Computed values

Task: estimate the SevenNet-0 (machine-learned potential) result for orthorhombic MgCuO2 (space group Cmme) ([010] axis strained uniaxially by -1.5%) (remark: without LO-TO splitting).
Answer: ω_max(Γ) 517 cm⁻¹

Q: What does GGA-PBEsol give for rhombohedral Ta2V3Cu (space group R-3m) (remark: without LO-TO splitting)?
A: The ω_max(Γ) is 357 cm⁻¹.

Q: What does PET-OMat-S (machine-learned potential) give for cubic Cs2KRhCl6 (space group Fm-3m) (remark: without LO-TO splitting)?
A: The ω_max(Γ) is 302 cm⁻¹.

Task: estimate the r²SCAN result for monoclinic Mn2CdHgS3Se (space group Pm) (cell parameters taken from Zn2CdHgS3Se) (remark: without LO-TO splitting).
Answer: ω_max(Γ) 321 cm⁻¹

Q: What does r2SCAN+D3(BJ) give for InGa3Te3S (space group P3m1) (+2% biaxial strain in the (0001) plane, other dimensions held) (remark: without LO-TO splitting)?
A: The ω_max(Γ) is 284 cm⁻¹.

Q: What does LDA give for hexagonal CdPbSSe (space group P-6m2) (remark: without LO-TO splitting)?
A: The ω_max(Γ) is 234 cm⁻¹.

Task: estimate the PET-OMAD-S+D3(BJ) (machine-learned potential) result for Cu2GaBS4 (space group I-4) (+3% uniaxial strain along [100]) (remark: without LO-TO splitting).
Answer: ω_max(Γ) 632 cm⁻¹

Q: What does GGA-PBEsol give for Ga4AlAsSb4 (space group R3m) (remark: without LO-TO splitting)?
A: The ω_max(Γ) is 324 cm⁻¹.

Task: estimate the PET-MAD-S 1.6 (machine-learned potential) result for monoclinic Ca2FeCo3Si2P2 (space group C2) (remark: without LO-TO splitting).
Answer: ω_max(Γ) 398 cm⁻¹

Task: estimate the GGA-PBEsol result for Ca3Al2As4 (space group C2/c) (remark: without LO-TO splitting).
Answer: ω_max(Γ) 363 cm⁻¹

Q: What does N12 give for rhombohedral AuBiS2 (space group R-3m) (under biaxial strain of -1.5% in the (0001) plane) (remark: without LO-TO splitting)?
A: The ω_max(Γ) is 385 cm⁻¹.

Task: estimate the GGA-PBEsol result for orthorhombic LiTlCl2 (space group Cmcm) (under biaxial strain of +3% in the (010) plane, other dimensions fixed) (remark: without LO-TO splitting).
Answer: ω_max(Γ) 340 cm⁻¹